ZrRu2N3 (P4/mmm)
functional: r2SCAN+rVV10
net magnetic moment μ: 0.30 Bohr magnetons per atom

Rb2NaMgF6 (Fm-3m)
functional: hybrid DFT (HSE06)
isotropic aggregate V_P: 3.996 km s⁻¹
speed of sound (shear waves, polycrystal): 1.927 km s⁻¹
Debye temperature from elastic wave velocities: 258.1 K

Ga3GeSe2 (Immm)
functional: r2SCAN-L
D(E) averaged from about 0.2 eV below to about 0.2 eV above E_F: 0.235 states/eV per atom

Hg2Cd3S4Se (R3m)
functional: DFT (r2SCAN)
remark: doubtful: the gap is so narrow that the bands may be inverted
CBM effective mass: 0.06 m_e

CaPt3P (P4mm)
functional: OFR2
D(E) averaged from about 0.2 eV below to about 0.2 eV above E_F: 0.477 states/eV per atom

Rb3Br2Cl (Cmcm)
functional: DFT (PBEsol)
static dielectric constant: 5.5

PbLa2SnO6 (R3)
functional: DFT-LDA
lowest zone-center optical phonon frequency (negative if imaginary): 93.95 cm⁻¹

ordered ZnTe0.5Se0.5 (Cm), +1.6% biaxial strain in the (001) plane
functional: hybrid DFT (HSE06)
calculated energy band gap: 2.09 eV
expt.: unstrained ZnTe0.5Se0.5 (alloy, F-43m): band gap = 2.3 eV

TiAuIn2 (P4/mmm)
functional: DFT (PBEsol)
intrinsic resistivity at 300 K: 20.0 μΩ-cm

SrMg5P4 (P-3m1)
functional: DFT (r2SCAN)
remark: without LO-TO splitting
highest optical phonon frequency at Γ: 361 cm⁻¹

RbKPdH2 (I4mm)
functional: DFT (PBEsol)
m_h* (harmonic average over directions): 1.402 m_e
G_H: 9.26 GPa
Hill Young's modulus E_H: 23.69 GPa
elastic stiffness coefficient c11: 31.81 GPa
elastic stiffness coefficient c12: 14.87 GPa

NaCuHgGeSSe3 (P1), on the lattice of NaCuHgSnSSe3
functional: DFT (r2SCAN)
calculated energy band gap: 0.15 eV